DFT results

Bi4Se4IBr3 (Pm)
functional: rev-vdW-DF2
effective mass of electrons: 0.31 m_0

CsRb3F4 (Pm-3m)
functional: DFT (PBEsol)
effective mass of electrons: 0.45 m_0

monoclinic Al6PSb3As2 (Pm)
functional: r2SCAN meta-GGA
effective mass of electrons: 0.21 m_0

orthorhombic BaSrPb2O6 (barium strontium lead oxide) (Imm2)
functional: DFT (PBEsol)
effective mass of electrons: 0.46 m_0

monoclinic W2Se3Te (C2/m)
functional: DFT-LDA
remark: doubtful
effective mass of electrons: 0.47 m_0

rhombohedral InGaS2 (indium gallium sulfide) (R3m), two-dimensional crystal, 3 layers
functional: DFT-LDA
effective mass of electrons: 0.21 m_0

Mo2SeSTe2, two-dimensional crystal
functional: DFT-LDA
effective mass of electrons: 0.76 m_0

Ga3Al3As5P (Cm)
functional: DFT (PBEsol)
effective mass of electrons: 0.08 m_0

monoclinic Mg2Cd6Se4TeS3 (Cm)
functional: DFT (PBEsol)
effective mass of electrons: 0.11 m_0

monoclinic As4S3Se3 (Cm)
functional: PBE+D3(BJ)
effective mass of electrons: 0.17 m_0

monoclinic WMoTe4 (tungsten molybdenum telluride) (C2/m)
functional: optB88-vdW
remark: doubtful
effective mass of electrons: 0.58 m_0

monoclinic In3GaSe4 (indium gallium selenide) (Pm), two-dimensional crystal, 1 layer
functional: r2SCAN+D4
effective mass of electrons: 0.20 m_0

cubic Cs4SnPb3Br12 (cesium tin lead bromide) (Im-3m)
functional: r2SCAN meta-GGA
effective mass of electrons: 0.21 m_0

hexagonal InS (indium sulfide) (P6_3/mmc), two-dimensional crystal, 2 layers
functional: PBE+D3(BJ)
effective mass of electrons: 0.22 m_0

InGaTe2 (P-6m2)
functional: r2SCAN+D3(BJ)
effective mass of electrons: 0.27 m_0

Pb4Hf3ZrO12 (I4mm)
functional: DFT (PBEsol)
effective mass of electrons: 0.31 m_0

In2Al2S5O (C2)
functional: WC
effective mass of electrons: 0.14 m_0

monoclinic YBi2SbS6 (Cm)
functional: PBE+D3(BJ)
effective mass of electrons: 0.32 m_0

2H-MoTe2, two-dimensional crystal, 2 layers
functional: r2SCAN meta-GGA
remark: doubtful
effective mass of electrons: 0.54 m_0

Hf3SSe5 (R3)
functional: rSCAN
effective mass of electrons: 0.51 m_0

trigonal Sc6In2GaN9 (scandium indium gallium nitride) (P-31m)
functional: DFT (PBE)
effective mass of electrons: 0.49 m_0

orthorhombic CdZnSiS4 (Imma)
functional: DFT (PBE)
effective mass of electrons: 0.16 m_0

In3Al2AsSb4 (Cm)
functional: DFT-LDA
remark: doubtful: the gap is so narrow that the bands may be inverted
effective mass of electrons: 0.03 m_0

orthorhombic Ta2NbN5 (tantalum niobium nitride) (Cmc2_1)
functional: DFT (PBE)
effective mass of electrons: 0.41 m_0

monoclinic GeHfSn2Si2N8 (Pm)
functional: DFT (PBEsol)
effective mass of electrons: 0.27 m_0

Mg3Zn5Se6Te2 (P1)
functional: DFT-LDA
effective mass of electrons: 0.12 m_0

Sc2AlN3 (Immm)
functional: DFT (PBEsol)
remark: doubtful
effective mass of electrons: 0.30 m_0

monoclinic Al2InGa3P6 (aluminum indium gallium phosphide) (Cm)
functional: DFT (PBEsol)
remark: doubtful
effective mass of electrons: 0.36 m_0

orthorhombic InBr (indium bromide) (Cmcm), two-dimensional crystal, 3 layers
functional: rev-vdW-DF2
effective mass of electrons: 0.23 m_0

P-AuBr, two-dimensional crystal, 1 layer
functional: vdW-DF-cx
effective mass of electrons: 1.51 m_0

trigonal WSSe (P-3m1), two-dimensional crystal, 3 layers
functional: PBE+D3(BJ)
effective mass of electrons: 0.56 m_0

1T-HfSe2 (P-3m1), sheet, 1 layer
functional: DFT (PBEsol)
effective mass of electrons: 0.30 m_0